Formula & Symmetry & Functional & Result \\
\hline
FeB2O4 & P-1 & r²SCAN+U & nearest-neighbour B–O distance 1.44 angstrom; nearest-neighbour Fe–O distance 2.10 angstrom \\
Pd9Cu3B5 & P-62m & DFT (r2SCAN) & nearest-neighbour Pd–B distance 2.19 angstrom; nearest-neighbour Pd–Cu distance 2.51 angstrom \\
trigonal La2Pd12Sb7 & P-3 & DFT (r2SCAN) & nearest-neighbour Pd–Sb distance 2.62 angstrom; nearest-neighbour La–Sb distance 3.37 angstrom \\
rhombohedral Ir2La6RhRu & R3 & DFT (r2SCAN) & nearest-neighbour La–Ru distance 2.83 angstrom; nearest-neighbour La–Ir distance 2.88 angstrom; nearest-neighbour La–Rh distance 2.90 angstrom \\
Y4AuTe2Se & P2/m & r²SCAN+rVV10 & nearest-neighbour Y–Au distance 2.87 angstrom; nearest-neighbour Y–Se distance 2.91 angstrom; nearest-neighbour Y–Te distance 3.09 angstrom \\
Ba3BiSb2O9 & P-3m1 & DFT (r2SCAN) & nearest-neighbour Sb–O distance 2.00 angstrom; nearest-neighbour Bi–O distance 2.30 angstrom; nearest-neighbour Ba–O distance 2.98 angstrom \\
orthorhombic Ni3Pt3Zr2 & Pmmm & DFT (r2SCAN) & nearest-neighbour Zr–Ni distance 2.70 angstrom; nearest-neighbour Ni–Pt distance 2.71 angstrom; nearest-neighbour Pt–Pt distance 2.75 angstrom \\
tetragonal Mg15Sc4Y & P4/mmm & DFT (r2SCAN) & nearest-neighbour Sc–Mg distance 3.16 angstrom; nearest-neighbour Mg–Mg distance 3.17 angstrom; nearest-neighbour Y–Mg distance 3.24 angstrom \\